DFT results

crystal, symmetry, case, method, remark, result, measured
BiPtSe, P213, -, PBEsol+SOC, -, λ 0.52; share of the total EPC constant due to the three lowest-frequency phonon branches 15 %; superconducting transition temperature 0.93 K; anisotropic T_c 1.0 K; superconducting transition temperature from the McMillan formula 1.1 K; superconducting transition temperature from the Allen–Dynes formula 1.1 K, "BiPtSe (C2, Pa-3): superconducting temperature = 1.45 K"
K2Zn2Si8O19, #5, -, r2SCAN, -, Raman shift Δν̃ of the most intense peak 468 cm-1; area percentage of the strongest Raman peak 14; absolute Raman efficiency of the dominant peak 10 ×10⁻⁹ per cm per sr; Raman scattering efficiency integrated over the whole spectrum 75 ×10⁻⁹ per cm per sr; average electronic permittivity ε_el 2.48, -
Sr2NbVO6, C2/m, -, r2SCAN+U and HSE06, -, wavenumber of the highest-lying longitudinal polar phonon 776 cm-1, -
Ba2SnOF6, #9, negative charge carriers (e⁻), HSE06+SOC, -, (S²σ/τ)_max at T = 300 K 3.4 ×10¹⁰ W/(m K² s); (S²σ/τ)_max at T = 600 K 9.1 ×10¹⁰ W/(m K² s); (S²σ/τ)_max at T = 900 K 16 ×10¹⁰ W/(m K² s), -
Sc4Sb3Se, #65, -, PBEsol+SOC, -, resistivity ρ at 300 K 22.0 μΩ cm, -
Ba(ClO4)2, #70, hole transport, r2SCAN+SOC, "The holes are so heavy that they may hop rather than move in bands, which the calculation assumes", "Seebeck coefficient (1e+18 cm⁻³ doping, 600 K) 842 μV K⁻¹; Seebeck coefficient (1e+19 cm⁻³ doping, 600 K) 643 μV K⁻¹; Seebeck coefficient (1e+20 cm⁻³ doping, 600 K) 445 μV K⁻¹; Seebeck coefficient (1e+21 cm⁻³ doping, 600 K) 246 μV K⁻¹", -
MnCrO3, P-1, at 300 K, r2SCAN+U, -, phonon frequency below which 50% of the heat is carried for a grain size of 100 nm 136 cm-1; phonon frequency below which 90% of the heat is carried for a grain size of 100 nm 292 cm-1, -
Ca2InSbO6, #14, at 300 kelvin, r2SCAN, -, phonon frequency below which 50% of the heat is carried for a grain size of 100 nm 82 cm-1; phonon frequency below which 90% of the heat is carried for a grain size of 100 nm 289 cm-1, -
TlHCO2, #52, -, r2SCAN, -, specific heat c_v at 298 K 0.313 J/g·K, -
NiWO4, #12, at 600 kelvin, r2SCAN+U, -, cubic anharmonic force as a percentage of the harmonic force at classical thermal displacements 19; percentage contribution of four-phonon processes to the scattering of heat-carrying phonons 11; percent of lattice heat conduction due to interband phonon tunneling 18, -
A15 V3Ir, Pm-3n, -, r2SCAN, -, plasma energy ħω_p 4.0 eV; Fermi-surface rms of the electron group velocity 0.44 ×10⁶ m/s; spin-summed Fermi-level DOS 0.42 per eV per atom; λ 0.23; transport e-ph coupling strength (λ_tr) 0.24; energy below which phonons contribute 50% of the transport coupling constant λ_tr 28 meV, -
monoclinic TaS3, -, -, r2SCAN+rVV10, -, average on-site harmonic force constant for tantalum 286 N/m; average on-site harmonic force constant for sulfur 172 N/m, -
CsMgH3, #166, negative charge carriers (e⁻), r2SCAN+SOC, -, "Seebeck coefficient (1e+18 cm⁻³ doping, 300 K) -375 μV K⁻¹; Seebeck coefficient (1e+19 cm⁻³ doping, 300 K) -188 μV K⁻¹; Seebeck coefficient (1e+20 cm⁻³ doping, 300 K) -56 μV K⁻¹", -
LiSr3SbO6, #167, negative charge carriers (e⁻), HSE06+SOC, -, (S²σ/τ)_max at T = 300 K 2.6 ×10¹⁰ W/(m K² s); (S²σ/τ)_max at T = 600 K 7.3 ×10¹⁰ W/(m K² s); (S²σ/τ)_max at T = 900 K 13 ×10¹⁰ W/(m K² s), -
SrCo2(PO4)2, P-1, -, r2SCAN+U, -, pressure derivative of the highest mode frequency 2.5 cm-1/GPa; Grüneisen constant of the highest-frequency vibration 0.13; lowest mode gamma of vibrations at 50 cm-1 or higher -0.6; bulk modulus of elasticity 63 GPa, -
BaCO3, #160, -, r2SCAN, -, barium phonon band centre 101 cm-1; carbon phonon band centre 996 cm-1; oxygen phonon band centre 473 cm-1, -